Compound, Space group, Theory, Permittivity at 633 nm (ε1), Permittivity at 633 nm (ε2)
tetragonal SrLa2InN, #123, r2SCAN+rVV10, 3.1, 19
hexagonal Nb3ZnC2, #194, r2SCAN meta-GGA, 1.2, 29
tetragonal MnFe3, #139, r2SCAN meta-GGA, -9.6, 30
rhombohedral Sc3PdZn8, #160, r2SCAN meta-GGA, -6.3, 18
cubic uranium dodecaboride (UB12), #225, r2SCAN meta-GGA, 8.1, 12
orthorhombic CrMn2B4, #71, r2SCAN meta-GGA, 3.9, 23
hexagonal Mo4InAlC2, #187, r2SCAN meta-GGA, 0.05, 11
Ca2Rh3PdSb4, P-4m2, r2SCAN meta-GGA, -4.2, 8.2
tetragonal Hf2NbTe, #123, r2SCAN meta-GGA, -2.4, 23
trigonal SrLa2Te3, #164, r2SCAN+rVV10, 2.2, 3.7
tetragonal SrCaNi8Sn4, #97, r2SCAN meta-GGA, -1.2, 9.3
tetragonal Y2Pd9Pt, #123, r2SCAN meta-GGA, -0.11, 14
Sc2Ag4Zn3, Fmmm, r2SCAN meta-GGA, -5.3, 14
tetragonal LaZr2Ga2, #139, r2SCAN meta-GGA, 5.0, 13
tetragonal Ca5Ni2Sb, #140, r2SCAN meta-GGA, 1.2, 12
C15 ZrCo2, Fd-3m, r2SCAN meta-GGA, -2.1, 31
RhGe4P4, P1, r2SCAN meta-GGA, 15, 4.3
monoclinic Ba3Pt2Sb4, #12, r2SCAN+rVV10, 3.6, 15
tetragonal Ta2MoAu, #123, r2SCAN meta-GGA, 9.7, 22
tetragonal SrCuAuP, #129, r2SCAN meta-GGA, -1.1, 7.7
rhombohedral Pt3Cd2Ga, #166, r2SCAN meta-GGA, -2.3, 21
monoclinic Y6NS5, #12, r2SCAN meta-GGA, -5.8, 3.2
cubic HfCo4Ag, #216, r2SCAN meta-GGA, -7.4, 20
rhombohedral Rb5GaAs2, #166, r2SCAN+rVV10, 2.4, 0.33